DFT results

1. clean Mo(110) surface, reaction InMe3 → InMe2* + Me* (InMe3 = trimethylindium) at a full inhibitor layer of (dimethylamino)trimethylsilane (bound by SiMe3(NMe2) → SiC5H14N* + ½ H2; 2.0 per nm²), less one molecule per cell,, cell footprint 1.54 nm²: rev-vdW-DF2//r2SCAN+rVV10 (remark: not checked against measurements; other bonds change too) ΔE, separated reactants → adsorbed products -3.73 eV
2. reaction Ru(cyclo[C(C(CH3)2)CHCHC(CH3)CHCH])* → Ru* + cyclo[C(C(CH3)2)CHCHC(CH3)CHCH]* on Ru(10-11): optB88-vdW//rev-vdW-DF2 (remark: this method puts whole depositions too far uphill) reaction energy for separately adsorbed reactants and products -0.20 eV